DFT results

crystal & symmetry & case & method & result \\
\hline
Cd$_3$SSe$_2$ & P$\bar{3}$m1, #164 & $\mathrm{In_{Cd}}$ (next to 6 Se), site fraction 1/12 & GGA-PBE & substitution energy -0.27 eV \\
MoSi2-type Hf2Cu & I4/mmm & (001) surface, 16.5 Å film & r2SCAN meta-GGA & electronic DOS in a window of about ±0.2 eV centered on the Fermi energy 1.255 states/eV per atom \\